C-type Y2O3, aluminum at the yttrium position next to germanium at the yttrium position (Al_{Y}–Ge_{Y}), charge 0, spin 1/2, on the Y site with 6 O at a mean 2.28 Å and the Y site with 6 O at a mean 2.28 Å, about C1 symmetry, nucleus: O with 1 Ge at 1.86 Å and 3 Y at 2.36 to 2.47 Å, 1.86 Å from the atom with the most spin | DD-PBE0 on HSE06 geometries (remark: this charge is never the stable one) | isotropic ¹⁷O hyperfine coupling a -34.6 MHz | axial ¹⁷O hyperfine coupling b (A∥ = a + 2b) -10.3 MHz | quadrupole coupling eQVzz/h of ¹⁷O -4.93 MHz | net spin on the atom (in its Voronoi cell) 0.062 electrons
amorphous In-Zn-O with In:Zn = 1:1, In atom (bonded to 4 O and 1 H; to 5 O without the defect; 1.99 Å from the defect) at an O vacancy holding one H (charge +1; as H on metal; the missing O was bonded to 2 In and 2 Zn; nearest metals Zn at 1.9 Å, In at 2.1 Å, In at 2.2 Å, Zn at 2.3 Å and Zn at 3.0 Å) | r²SCAN (remark: such values missed their lab check, which had only other elements; a learned potential made the glass) | quadrupole coupling C_Q of ¹¹⁵In -151 MHz | field-gradient asymmetry η 0.34
the reaction MoO2(acac)2* → MoO(acac)2* + O* on Mo(110) precovered with 1.1 acac per nm², 1.75 nm² cell, acac: acetylacetonate | harmonic transition-state theory on r2SCAN+rVV10//rev-vdW-DF2 (remark: the same calculation in rev-vdW-DF2 missed its lab check on clean surfaces' barriers; the program warned about an electronic state; the saddle has no imaginary mode on a rigid slab; the search may have missed a lower arrangement of the layer; may be too fast, as any rise to the separated fragments isn't counted) | log10 of the forward rate constant in s⁻¹ (200 °C) 7.9 | log10 of the forward rate constant in s⁻¹ (300 °C) 8.7 | log10 of the forward rate constant in s⁻¹ (400 °C) 9.3
β-ZrF4(100) with one added ZrF4 unit, reaction Zr* + 4 F* + 3 SiH4(g) → ZrH3F(g) + 3 SiH3F(g) at the added Zr atom (originally bonded to 6 F), 1.54 nm² cell | HSE06-D3(BJ)//r2SCAN+rVV10 (remark: r2SCAN+rVV10 missed its lab check on which materials etch) | overall reaction energy per atom removed 5.19 eV